Simulation summary

With DFT-r2SCAN, we obtain for ZnBeSe2 (Cm) a largest longitudinal e of 0.13 C/m², a largest longitudinal d of 1.2 pC/N, a largest shear d of 2.5 pC/N, a size of hydrostatic d of 0.2 pC/N, a largest longitudinal g of 16.2 mV m/N and a largest thickness coupling k2 of 0.2 %. Calculations on BaAlSi5O2N7 (P1) with DFT-r2SCAN yield a largest longitudinal e of 0.99 C/m², a largest longitudinal d of 5.5 pC/N, a largest shear d of 12.0 pC/N, a size of hydrostatic d of 3.5 pC/N, a largest longitudinal g of 43.0 mV m/N and a largest thickness coupling k2 of 3.0 %. Calculations on BaNiTeO6 (P312) with r2SCAN+U yield a largest longitudinal e of 0.38 C/m², a largest longitudinal d of 4.1 pC/N, a largest shear d of 9.7 pC/N, a size of hydrostatic d of 0.0 pC/N, a largest longitudinal g of 38.3 mV m/N and a largest thickness coupling k2 of 0.7 %. With r2SCAN+rVV10 and r2SCAN, we obtain for cesium monoantimonide (CsSb) (P212121) a largest longitudinal e of 0.08 C/m², a largest longitudinal d of 5.2 pC/N, a largest shear d of 19.6 pC/N, a size of hydrostatic d of 0.0 pC/N, a largest longitudinal g of 58.9 mV m/N and a largest thickness coupling k2 of 0.4 %. Calculations on γ-lead tetragermanate with DFT-r2SCAN yield a largest longitudinal e of 1.41 C/m², a largest longitudinal d of 16.2 pC/N, a largest shear d of 34.5 pC/N, a size of hydrostatic d of 7.9 pC/N, a largest longitudinal g of 101 mV m/N and a largest thickness coupling k2 of 8.9 %. Calculations on Ag3F4 (I-42d) with r2SCAN and HSE06 yield a largest longitudinal e of 0.11 C/m², a largest longitudinal d of 6.6 pC/N, a largest shear d of 13.9 pC/N, a size of hydrostatic d of 0.0 pC/N, a largest longitudinal g of 60.8 mV m/N and a largest thickness coupling k2 of 0.1 %. Calculations on ZnInGaTeSe3 (P1) with r2SCAN+rVV10 and r2SCAN yield a largest longitudinal e of 0.25 C/m², a largest longitudinal d of 3.9 pC/N, a largest shear d of 7.6 pC/N, a size of hydrostatic d of 0.5 pC/N, a largest longitudinal g of 41.9 mV m/N and a largest thickness coupling k2 of 0.8 %. Calculations on SrCaZnSb2 (Cmc21) with r2SCAN+rVV10 and r2SCAN yield a largest longitudinal e of 0.93 C/m², a largest longitudinal d of 21.9 pC/N, a largest shear d of 27.5 pC/N, a size of hydrostatic d of 7.0 pC/N, a largest longitudinal g of 106 mV m/N and a largest thickness coupling k2 of 7.8 %. With DFT-r2SCAN, we obtain for AgMg2GaS4 (I-42m) a largest longitudinal e of 0.29 C/m², a largest longitudinal d of 4.8 pC/N, a largest shear d of 8.9 pC/N, a size of hydrostatic d of 0.0 pC/N, a largest longitudinal g of 71.2 mV m/N and a largest thickness coupling k2 of 1.2 %. With r2SCAN+rVV10 and r2SCAN, we obtain for Ge2P2S6 (Pc) a largest longitudinal e of 0.87 C/m², a largest longitudinal d of 33.9 pC/N, a size of hydrostatic d of 35.8 pC/N, a largest longitudinal g of 327 mV m/N, a largest thickness coupling k2 of 9.3 % and a largest clamped film e31f of 0.48 C/m². With DFT-r2SCAN, we obtain for Nd3Sb5O12 (I-43m) a largest longitudinal e of 0.30 C/m², a largest longitudinal d of 3.9 pC/N, a largest shear d of 6.7 pC/N, a size of hydrostatic d of 0.0 pC/N, a largest longitudinal g of 22.1 mV m/N and a largest thickness coupling k2 of 0.5 %. Calculations on LaAgTa2O7 (I-4m2) with DFT-r2SCAN yield a largest longitudinal e of 0.48 C/m², a size of hydrostatic d of 0.0 pC/N and a largest thickness coupling k2 of 0.5 %. Calculations on orthorhombic barium metasilicate with DFT-r2SCAN yield a largest longitudinal e of 0.14 C/m², a largest longitudinal d of 1.7 pC/N, a largest shear d of 7.4 pC/N, a size of hydrostatic d of 0.0 pC/N, a largest longitudinal g of 15.4 mV m/N and a largest thickness coupling k2 of 0.2 %. Calculations on Ag2ZnSnS4 (I-42m) with DFT-r2SCAN yield a largest longitudinal e of 0.27 C/m², a largest longitudinal d of 5.5 pC/N, a largest shear d of 11.1 pC/N, a size of hydrostatic d of 0.0 pC/N, a largest longitudinal g of 62.0 mV m/N and a largest thickness coupling k2 of 0.9 %. With DFT-r2SCAN, we obtain for BaGe6N8 (Imm2) a largest longitudinal e of 0.74 C/m², a largest longitudinal d of 3.0 pC/N, a largest shear d of 5.3 pC/N, a size of hydrostatic d of 3.4 pC/N, a largest longitudinal g of 23.9 mV m/N and a largest thickness coupling k2 of 1.6 %. With r2SCAN and HSE06, we obtain for Na3Eu(CO3)3 (Ama2) a largest longitudinal e of 0.25 C/m², a largest longitudinal d of 3.3 pC/N, a largest shear d of 6.2 pC/N, a size of hydrostatic d of 1.3 pC/N, a largest longitudinal g of 53.9 mV m/N and a largest thickness coupling k2 of 1.0 %. Calculations on CsTi3O(PO4)(P2O7)2 (Cm) with DFT-r2SCAN yield a largest longitudinal e of 0.24 C/m², a largest longitudinal d of 3.1 pC/N, a largest shear d of 8.3 pC/N, a size of hydrostatic d of 0.4 pC/N, a largest longitudinal g of 27.9 mV m/N and a largest thickness coupling k2 of 0.3 %. With r2SCAN+rVV10 and r2SCAN, we obtain for Hg2Cd2ZnTe5 (I-4m2) a largest longitudinal e of 0.08 C/m², a largest longitudinal d of 1.8 pC/N, a largest shear d of 3.2 pC/N, a size of hydrostatic d of 0.0 pC/N, a largest longitudinal g of 14.1 mV m/N and a largest thickness coupling k2 of 0.1 %. Calculations on PZT 75/25 (Pb4Zr3TiO12) (Cm) with DFT-r2SCAN yield a largest longitudinal e of 5.08 C/m², a largest longitudinal d of 75.3 pC/N, a largest shear d of 170 pC/N, a size of hydrostatic d of 13.5 pC/N, a largest longitudinal g of 97.1 mV m/N and a largest thickness coupling k2 of 27.0 %. Calculations on KVO2(SO4) (P212121) with DFT-r2SCAN yield a largest longitudinal e of 0.09 C/m², a largest longitudinal d of 2.5 pC/N, a largest shear d of 5.0 pC/N, a size of hydrostatic d of 0.0 pC/N, a largest longitudinal g of 29.2 mV m/N and a largest thickness coupling k2 of 0.2 %. Calculations on YBO2Se (Cmc21) with DFT-r2SCAN yield a largest longitudinal e of 0.15 C/m², a largest longitudinal d of 0.8 pC/N, a largest shear d of 1.0 pC/N, a size of hydrostatic d of 0.7 pC/N, a largest longitudinal g of 8.4 mV m/N and a largest thickness coupling k2 of 0.1 %. With DFT-r2SCAN, we obtain for BaSbAsO6 (P312) a largest longitudinal e of 0.25 C/m², a largest longitudinal d of 2.5 pC/N, a largest shear d of 5.7 pC/N, a size of hydrostatic d of 0.0 pC/N, a largest longitudinal g of 25.1 mV m/N and a largest thickness coupling k2 of 0.3 %. Calculations on PdSi3P4 (I-42m) with DFT-r2SCAN yield a largest longitudinal e of 0.84 C/m², a largest longitudinal d of 5.9 pC/N, a largest shear d of 11.3 pC/N, a size of hydrostatic d of 0.0 pC/N, a largest longitudinal g of 31.6 mV m/N and a largest thickness coupling k2 of 1.9 %. Calculations on SrAl2As2O7 (R32) with DFT-r2SCAN yield a largest longitudinal e of 0.32 C/m², a largest longitudinal d of 4.4 pC/N, a largest shear d of 9.2 pC/N, a size of hydrostatic d of 0.0 pC/N, a largest longitudinal g of 62.4 mV m/N and a largest thickness coupling k2 of 1.0 %.